Computed values

## reaction EtCpH* → (EtCp)* + H* on Al/Ru-terminated RuAl(110), EtCpH: 1-ethylcyclopentadiene
RPBE//rev-vdW-DF2 results
activation barrier from the adsorbed reactant: 0.58 eV
energy of the transition state relative to the gas-phase reactant: 0.07 eV